LaNa<sub>3</sub>Se<sub>3</sub> (R-3, no. 148); PBEsol; harmonic mean of the directional hole effective masses 0.821 m_e; median optical transition energy E<sub>med</sub> 4.934 eV
SrAgZn (P-62m, no. 189); vdW-DF2 (remark: doubtful: it relaxed to a cell whose proportions differ from the given one's by over 8%); mean atomic volume 28.2 Å³ per atom
CoZn<sub>6</sub>Pd (P4/mmm, no. 123), at p = 15 GPa; BEEF-vdW; mean atomic volume 12.6 Å³ per atom
Mn2AlB2 MAB phase (Cmmm), -1.2% biaxial strain in the (100) plane; PBEsol; magnetization M 0.11 μ_B/atom
KMg4PAs2 (P4/mmm), at 2 GPa; r2SCAN; mean atomic volume 23.2 Å³ per atom
Sc<sub>2</sub>FeGa<sub>4</sub>Sn<sub>2</sub> (I4/mmm, no. 139); PBEsol; minimum optical phonon frequency ω<sub>min</sub> at the Γ point (imaginary modes negative) 56.83 cm-1
Cs2NaLi2Br5 (P-1); TASK; m<sub>e</sub>* 0.45 m_e
TiPt<sub>2</sub>CoGe<sub>2</sub> (P-6m2, no. 187), at p = 9 GPa; HSE06 (remark: doubtful); mean atomic volume 14.2 Å³ per atom